DFT results

| Crystal | System | Functional | Remark | Shortest Hf–F bond length [Å] | Maximum Hf–F bond length [Å] | Shortest Hf–O bond length [Å] | Maximum Hf–O bond length [Å] |
|---|---|---|---|---|---|---|---|
| fluorinated monoclinic HfO2(-111), with 18.3 F per nm² | surface Hf atom (bonded to 4 F and 4 O; 2.3 Å below the adsorbate-free surface's top heavy atom; one of 4 alike) beside intact adsorbed NMe3, coverage 0.76 per nm² | r²SCAN+rVV10 | the surface is metastable, as it has a lower form; a bond of the surface opens | 1.90 | 2.26 | 2.10 | 2.36 |